Computed values

According to DFT (PBEsol), wurtzite AlN with Zn on 16.7% of the cation sites and Si on 16.7% of the cation sites ((0001) film at -2% biaxial strain, one quasi-random Al32Zn8Si8N48 cell) (remark: the same calculation in r2SCAN+rVV10 missed its lab check) has an electromechanical coupling kt² of 2.4 %. At the DD-PBE0 on HSE06 geometries level, the Vac_Si–Sn_Si pair in Si-I (charge +1, spin 1/2, about C2h symmetry, nucleus: Si with 4 Si at 2.36 to 2.39 Å, 3.92 Å from the atom with the most spin, mean of 2 alike) (remark: sensitive to the k-mesh; the isotropic part lacks core polarization) shows an isotropic ²⁹Si hyperfine coupling a of -7.70 MHz and an axial ²⁹Si hyperfine coupling b (A∥ = a + 2b) of -1.97 MHz. At the HSE06 hybrid DFT level, Al on In's site near the interface of amorphous HfO2 on amorphous In3GaZn2O8 (1.5 Å into the amorphous In3GaZn2O8 from interface 1) (remark: one site in one model; shallow levels aren't counted; includes a wider rearrangement of the stack) shows a stable charge with the Fermi level at the VBM of amorphous In3GaZn2O8 of 2 e and a stable charge with the Fermi level at the CBM of amorphous In3GaZn2O8 of 0.00 e. According to r2SCAN + T-matrix and Boltzmann transport, Si_Al in alpha-Al2O3 (charge -1, no free-carrier scattering, 1e20 defects/cm³, averaged over directions) (remark: this method missed its lab check on dopants that give free carriers; the defect's scattering is probably a little low) has a lattice thermal conductivity at 200 K of 46.1 W/(m K), a lattice thermal conductivity at 400 K of 21.3 W/(m K) and a lattice thermal conductivity at 600 K of 14.7 W/(m K). At the r2SCAN+rVV10//rev-vdW-DF2 level, P adatoms on the Si-terminated (011) surface of PtSi (axes b < a < c) (1.58 nm² cell) (remark: not checked against measurements; the surface itself rearranges) shows a mean formation energy per adsorbate (12.7 per nm², against PH3(g) and H2(g)) of -0.37 eV and a mean formation energy per adsorbate (15.2 per nm², against PH3(g) and H2(g)) of -0.25 eV. According to DFT (PBEsol), boron at the coincidence-lattice interface between Mo(110) and bcc Ta(110) (one solute atom per 0.63 nm², matched at 9:8 surface cells, rotated by 19.5°, Ta strained by 1.1% and 1.1%) (remark: the same calculation in r2SCAN missed its lab check; an idealized interface, with no sites tried inside the Ta; an atom of the conductor has entered the other material) has a Rice-Wang change in the work of separation per solute atom (negative if embrittling) (solute on the Mo fracture surface) of -0.75 eV. At the r2SCAN+rVV10 with PBEsol's Born charges and ε∞ level, Ruddlesden-Popper-type Sr3Sn2O7 (stress-free, space group Cmc21, the ideal Ruddlesden-Popper cell's axes a ≤ b, single domain at 0 K and fixed strain) (remark: not checked against measurements) shows a permittivity between fields of ±1 MV/cm (along b) of 17.6, a polarization induced by 1 MV/cm (along b, in the stiffer sense) of 1.46 μC/cm², an energy density stored at 1 MV/cm (along b, in the stiffer sense) of 0.73 J/cm³, a polarization induced by 1 MV/cm (along b, in the softer sense) of 1.48 μC/cm² and an energy density stored at 1 MV/cm (along b, in the softer sense) of 0.75 J/cm³. According to LAK on r2SCAN geometries, a Zn atom (neighbours O at 1.91, 1.94, 2.00 and 2.04 Å; nearest metal In at 3.05 Å; 4.03 Å from the defect) at interstitial H (charge 0; as H on metal; nearest metals Zn at 1.9 Å, In at 2.1 Å, In at 2.4 Å, Zn at 2.8 Å and In at 3.3 Å) in non-crystalline In–Ga–Zn oxide with [In]:[Ga]:[Zn] = 3:1:2 (remark: a learned potential made the glass; the structure isn't a minimum in HSE06; the isotropic part lacks core polarization; this form is never the stable one in HSE06) has an isotropic ⁶⁷Zn hyperfine coupling of -5.1 MHz, a principal ⁶⁷Zn hyperfine value (smallest in size) of -0.9 MHz, a principal ⁶⁷Zn hyperfine value (middle in size) of -5.7 MHz and a principal ⁶⁷Zn hyperfine value (largest in size) of -8.6 MHz. According to transition-state theory on ωB97M-V//r2SCAN+rVV10, bis(ethylcyclopentadienyl)ruthenium adsorbed on a full inhibitor layer of CF3COOH (bound by CF3COOH + OH* → C2O2F3* + H2O; 3.4 per nm²) on amorphous SiO2 with 4.1 OH per nm² (1.45 nm² cell) (remark: not checked against measurements; crowded by its periodic images; one patch of a glass that a learned potential made; the slab has a lower form; with estimated vibrations) has a Arrhenius activation energy of molecular desorption (250 °C) of 0.65 eV, a log10 of the rate constant of molecular desorption in s⁻¹ (150 °C) of 10.5, a log10 of the rate constant of molecular desorption in s⁻¹ (250 °C) of 12.0 and a log10 of the rate constant of molecular desorption in s⁻¹ (350 °C) of 13.0. At the r2SCAN+rVV10 level, wurtzite AlN doped with 16.7% La on the cation sites (stress-free, one quasi-random Al40La8N48 cell) shows a static permittivity perpendicular to c (at fixed strain) of 11.21 and a static permittivity along c (at fixed strain) of 13.11. At the PBE0-D3(BJ)//ωB97X-D3(BJ) level, the gas-phase dissociative electron attachment e⁻ + HfCp2(OH) → HfCp(OH) + Cp⁻ (remark: not checked against measurements) shows a thermochemical threshold energy at 0 K of 2.64 eV. According to r2SCAN+rVV10//rev-vdW-DF2, a layer of C adatoms on the Si-terminated HfSi(210) surface (b < c < a setting) (1.07 nm² cell) (remark: not checked against measurements; the surface itself rearranges) has a mean formation energy per adsorbate (0.9 per nm², against CH4(g) and H2(g)) of 2.37 eV, a mean formation energy per adsorbate (3.7 per nm², against CH4(g) and H2(g)) of 2.27 eV, a mean formation energy per adsorbate (5.6 per nm², against CH4(g) and H2(g)) of 2.22 eV, a mean formation energy per adsorbate (7.5 per nm², against CH4(g) and H2(g)) of 2.22 eV, a mean formation energy per adsorbate (8.4 per nm², against CH4(g) and H2(g)) of 2.25 eV and a mean formation energy per adsorbate (11.2 per nm², against CH4(g) and H2(g)) of 2.32 eV. According to optB88-vdW//rev-vdW-DF2, the reaction SiF3I* → SiF2I* + F* on Si-terminated Mo3Si(110) (remark: the same calculation in rev-vdW-DF2 missed its lab check; DFT didn't follow the whole path) has an activation barrier from the adsorbed reactant of 0.82 eV and an energy of the transition state relative to the gas-phase reactant of 0.27 eV. At the r2SCAN meta-GGA level, a Ga atom (bonded to 4 O; 3.00 Å from the defect) at an O vacancy (charge +2; the missing O was bonded to 1 Ga and 2 Zn; nearest metals Ga at 2.0 Å, Ga at 3.0 Å, Zn at 3.0 Å, Zn at 3.0 Å and Ga at 3.1 Å) in a-InGaZnO4 cooled at a rate of 270 × 10¹² K/s (remark: not checked against measurements; a learned potential made the glass; includes a lasting rearrangement of the glass; without the cell's charged background, about 0.2 eV higher per unit of positive charge; with the core hole its sign may differ) shows an initial-state Ga 1s binding-energy shift (relative to its element's mean in the defect-free film) of 0.11 eV and an initial-state Ga 1s binding-energy shift (relative to the same atom without the defect) of -0.05 eV. According to optB86b-vdW on r2SCAN geometries, Au diffusing by the vacancy mechanism in NiSi (Pnma, No. 62) (on Si's site, paired with a vacancy of Si, axes b < a < c) (remark: not checked against measurements; activation energies built on it missed their lab check) has a migration barrier (along [010]) of 1.31 eV, a upper bound on the migration barrier (in all three dimensions) of 1.52 eV and a top of the highest hop in which the guest moves (above the lowest guest-vacancy pair) of 0.36 eV. At the B2GP-PLYP-D3(BJ)//ωB97X-D3(BJ) level, dissociative electron ionisation of an isolated B(O)H molecule into BH⁺, atomic oxygen and 2 outgoing electrons (remark: not checked against measurements) shows a thermochemical threshold energy at 0 K of 19.15 eV.